Computed values

| Compound | Space group | Method | Result |
|---|---|---|---|
| GeLi4O4 | Cmcm, No. 63 | GW (G0W0@r2SCAN) | calculated Eg 7.7 eV |
| Eu2NaSe3 | Immm, No. 71 | r2SCAN+rVV10 | calculated Eg (insulating spin channel) 2.62 eV |
| TiFeCoIn | F-43m | DFT-r2SCAN | E_f -0.1 eV per atom |
| PdBiSb | Pmn21 | r2SCAN+rVV10 | reflectivity at 450 nm 66 %; reflectivity at 550 nm 66 %; reflectivity at 633 nm 65 %; reflectivity at 650 nm 65 % |